Compound  Space group  Method  WGP transmittance at 248 nm [%]
SrLa2Se2S2  I212121  Meep, on r²SCAN with the gap of HSE06  41
Ba4Pb2Ti4SnNb4O24  P-42m  Meep, on r²SCAN  41